ZnK2Ge2O6 (C2221), electron carriers | HSE06 with spin–orbit coupling | Seebeck coefficient at 900 K (doping 1e+18 per cm³): -526 μV/K | Seebeck coefficient at 900 K (doping 1e+19 per cm³): -330 μV/K | Seebeck coefficient at 900 K (doping 1e+20 per cm³): -150 μV/K
RhCoCa3O6 (P-1), for T = 300 K | r²SCAN+U | lattice thermal conductivity (a): 2.1 W/(m K) | lattice thermal conductivity (b): 1.9 W/(m K) | lattice thermal conductivity (c): 1.8 W/(m K)
ScBiTe3 (R3m), hole transport | HSE06 with spin–orbit coupling | Seebeck coefficient at 600 K (doping 1e+18 per cm³): 15 μV/K | Seebeck coefficient at 600 K (doping 1e+19 per cm³): 89 μV/K | Seebeck coefficient at 600 K (doping 1e+20 per cm³): 122 μV/K
BaSb (P-62m) | r²SCAN+rVV10 | highest phonon frequency: 173 cm-1 | mean phonon frequency: 87 cm-1 | Debye temperature of the mean phonon frequency: 166 K | widest phonon gap: 13 cm-1 | zero point energy: 16.1 meV/atom | isochoric specific heat at 298 K: 0.189 J/(g K)
ordered Hg0.5Cd0.5Se (Cm), hole transport | HSE06 with spin–orbit coupling | highest power factor over relaxation time (300 K): 6.5 ×10¹⁰ W/(m K² s) | highest power factor over relaxation time (600 K): 23 ×10¹⁰ W/(m K² s) | highest power factor over relaxation time (900 K): 43 ×10¹⁰ W/(m K² s)
Na2YbCdSb2 (Pmc21), holes | r²SCAN with spin–orbit coupling (remark: The undoped crystal's own electrons and holes change the coefficient by 10 μV/K or more up to 10²¹ per cm³ at 300 K, up to 10²¹ at 600 K and up to 10²¹ at 900 K, and the second set's often at heavier doping and lower temperature too. Those values, of which some even have their sign reversed, hang on the overlap, and on giving electrons and holes the same relaxation time. r2SCAN can close a real gap. HSE06 gives these bands a gap of 0.68 eV; The holes are so heavy that they may hop rather than move in bands, which the calculation assumes) | Seebeck coefficient at 900 K (doping 1e+18 per cm³): -114 μV/K | Seebeck coefficient at 900 K (doping 1e+19 per cm³): -114 μV/K | Seebeck coefficient at 900 K (doping 1e+20 per cm³): -116 μV/K | Seebeck coefficient at 900 K (doping 1e+21 per cm³): -131 μV/K
Al3O4F (Cc), for T = 600 K | DFT (r2SCAN) | lattice thermal conductivity within one 100 nm grain (a): 4.6 W/(m K) | lattice thermal conductivity within one 100 nm grain (b): 5.8 W/(m K) | lattice thermal conductivity within one 100 nm grain (c): 5.8 W/(m K)
Al2GaAs3 (Cc), electron carriers | r²SCAN with spin–orbit coupling | Seebeck coefficient at 300 K (doping 1e+18 per cm³): -480 μV/K | Seebeck coefficient at 300 K (doping 1e+19 per cm³): -285 μV/K | Seebeck coefficient at 300 K (doping 1e+20 per cm³): -116 μV/K | Seebeck coefficient at 300 K (doping 1e+21 per cm³): -49 μV/K